Simulation summary

Compound	Space group	Method	Result
argyrodite Cu8SiS6	-	the study of doping limits (r2SCAN, against HSE06's band edges)	n-type Fermi-level pinning position below the conduction band edge 1.17 eV; p-type doping limit relative to the valence band maximum 0.09 eV; higher of the two doping limits, each measured into the gap from its band edge 1.17 eV
monoclinic Hg2ZnSe3	Cc	the study of doping limits (r2SCAN+rVV10, against HSE06's band edges)	n-type Fermi-level pinning position below the conduction band edge -0.61 eV; p-type doping limit relative to the valence band maximum -0.15 eV
Sm3GaS6	Cmc21	the study of doping limits (r2SCAN, against HSE06's band edges)	n-type Fermi-level pinning position below the conduction band edge 0.142 eV; p-type doping limit relative to the valence band maximum 0.34 eV
monoclinic AgGaTeS	Cc	the study of doping limits (r2SCAN, against HSE06's band edges)	n-type Fermi-level pinning position below the conduction band edge 0.49 eV; p-type doping limit relative to the valence band maximum -0.09 eV; minimum of the electron and hole doping limits -0.09 eV